r2SCAN+rVV10 run on non-crystalline Si₃N₄ with surface concentrations [NH₂] = 4.3 nm⁻² and [NH] = 4.3 nm⁻², etch step (*N)2(*NH)SiF + HF(g) + H2O(g) → (*N)2SiF2 + *NH2 + H2O(g) (HF breaking the Si-N back bond (to *NH), with H2O as the proton's relay), cleavage of the 1.70 Å bond of the Si initially coordinated by F at 1.61 Å and N at 1.70, 1.78 and 1.82 Å, cell area 1.16 nm² (remark: not checked against measurements; one patch of a glass that a learned potential made; one site of one small amorphous model; the surface is metastable, as it has a lower form) finished: co-adsorption energy of both molecules before reaction (negative if bound) = -1.66 eV